Computed values

transition-state theory on r²SCAN+rVV10 predicts that the reaction SiH2Cl2(g) + Cl* → H* + SiHCl3(g) (exchange with a surface group; the two bonds swap partners) at a surface Ge atom on Cl-covered Ge(110) (1.36 nm² cell) (remark: not checked against measurements; includes the strain of a crowded layer) has a log10 of the rate of crossing the barrier in s⁻¹ (from the gas at 1 Torr, per free site, 300 °C) of -14.8, a log10 of the rate of crossing the barrier in s⁻¹ (from the gas at 1 Torr, per free site, 400 °C) of -12.5, a log10 of the rate of crossing the barrier in s⁻¹ (from the gas at 1 Torr, per free site, 500 °C) of -10.7, a log10 of the rate constant of crossing the barrier in s⁻¹ (from the adsorbed state, 300 °C) of -6.8, a log10 of the rate constant of crossing the barrier in s⁻¹ (from the adsorbed state, 400 °C) of -4.2 and a log10 of the rate constant of crossing the barrier in s⁻¹ (from the adsorbed state, 500 °C) of -2.3.

DFT (r2SCAN) gives interstitial H in 2H-WSe2 (space group P63/mmc) (2H polytype, at the measured lattice, charge +1, D3h symmetry, local vibrational mode: the 2nd highest of 2) a share of the mode's kinetic energy (on the defect's H) of 0.99 and an angle of the motion from the c axis (for the defect's H) of 0 degrees.

ωB97M-V//r²SCAN+rVV10 predicts that the reaction Ru(tmm)(CO)3 → Ru(tmm)(CO)2* + CO (Ru(tmm)(CO)3 = tricarbonyl(trimethylenemethane)ruthenium) at a full inhibitor layer of methanesulfonic acid (bound by MeSO3H + NH2* → CH3SO3* + NH3; 3.4 per nm²) on amorphous Si$_3$N$_4$ with 4.3 NH$_2$ and 4.3 NH per 100 Å² of surface (1.16 nm² supercell) (remark: not checked against measurements; from a constrained structure, not a true saddle; its edge-sharing tetrahedra may be unusually reactive; one patch of a glass that a learned potential made; the slab has a lower form) has a transition-state energy (relative to the separated reactants) of 2.97 eV, an activation barrier (from the adsorbed state) of 3.71 eV and a shift of the transition-state energy by the inhibitor (inhibited less uninhibited surface, each at its best site) of 2.12 eV.

DFT (r2SCAN) gives Mo segregated at the Σ5 (310)[001] symmetric tilt grain boundary in fcc Rh (solute replacing Rh at 0.6 Å from the GB plane, coverage of 1 atom per 0.91 nm²) (remark: this method missed its lab check) a segregation energy from a substitutional site in bulk Rh (negative if bound) of 0.20 eV.

transition-state theory on HSE06-D3(BJ)//r²SCAN+rVV10 predicts that the etch step (*O)2SiF2 + HCl(g) → (*O)SiClF2 + *OH (HCl breaking the Si-O back bond) on α-quartz SiO$_2$(0001) with a surface F density of 9.7 nm⁻² (1.44 nm² surface cell) (remark: r2SCAN+rVV10 missed its lab check on barriers) has a log10 of the rate of crossing the barrier in s⁻¹ (from the gas at 1 Torr, per free site, 25 °C) of -20.3, a log10 of the rate of crossing the barrier in s⁻¹ (from the gas at 1 Torr, per free site, 250 °C) of -10.6, a log10 of the rate of crossing the barrier in s⁻¹ (from the gas at 1 Torr, per free site, 600 °C) of -5.4, a log10 of the rate constant of crossing the barrier in s⁻¹ (from the adsorbed state, 25 °C) of -14.3 and a log10 of the rate constant of crossing the barrier in s⁻¹ (from the adsorbed state, 250 °C) of -3.6.

DFT (r2SCAN) gives an O atom (bonded to 3 In and 1 Ga at 1.89 to 2.20 Å) in amorphous phase of In-Ga-Zn-O with 3:1:1 cation stoichiometry (quenched structure 1, no defects) (remark: such values missed their lab check; a learned potential made the glass) a quadrupole coupling C_Q of ¹⁷O of -2.40 MHz and a field-gradient asymmetry η of 0.33.

rev-vdW-DF2 predicts that the reaction cyclo[C(CHC)CHCHCHCH]* → CHCHCHC(CH)CHC* on Ru(0001) precovered with 3.9 O per nm² (surface cell area 1.02 nm²) (remark: this method missed its lab check on clean surfaces' barriers; the layer rearranges into a higher form than its reference, and a lower one may exist) has an activation barrier from the adsorbed reactant of 1.13 eV and a reverse activation barrier from the adsorbed product of 0.49 eV.

PBE0-D3(BJ) gives gaseous TiF a dipole moment of 2.92 D, a HOMO energy of -5.05 eV, a computed HOMO-LUMO gap of 3.36 eV, a zero-point energy of 4.0 kJ/mol, a standard entropy at 298 K of 239 J/(mol K) and a harmonic wavenumber of the strongest infrared band of 667 cm-1.

RPBE//r²SCAN+rVV10 predicts that the reaction CuCl* + PF3(g) → CuCl(PF3)* at the added Cu atom (originally bonded to 3 Cu) on adatom-bearing Cu(111) (1.37 nm² surface cell) (remark: not checked against measurements) has a reaction energy of the ligand's uptake of -0.43 eV.

ωB97M-V/C-PCM//B3LYP-D4 predicts that the formation of SiF$_3$(NH$_2$) and Si(OH)$_4$ from H$_2$O and Si(OH)$_3$(NHSiF$_3$) in aqueous solution (pure water as a continuum only, non-dissociated solutes at 1 mol/L) (remark: checked against only a few measurements) has a Gibbs energy of reaction at 25 °C of -47.5 kJ/mol.

DFT (r2SCAN) predicts that interstitial Al in Al3V (space group I4/mmm) (D022 structure) (remark: this method missed its lab check on diffusion in compounds; a lower path may exist; uses lower magnetic states in which it wasn't relaxed) has a migration barrier (along c) of 1.26 eV, an activation energy of diffusion, formation plus migration (along c, stoichiometric crystal at 300 °C) of 6.39 eV and a migration barrier counted from the lowest metastable state on its path (along c) of 0.35 eV.

r²SCAN+rVV10 gives adsorbed BCl$_3$ on a bare monoclinic ZrO$_2$ ($\bar{1}$11) surface (undissociated, 0.75 molecules/nm²) a deformation energy of the surface of 1.19 eV, a deformation energy of the adsorbate of 2.36 eV, an interaction energy of the deformed adsorbate and surface of -6.42 eV, a nonlocal dispersion term of the adsorption energy of -0.41 eV, a zero-point energy change on adsorption of 0.03 eV and a highest harmonic wavenumber of the adsorbate of 1178 cm-1.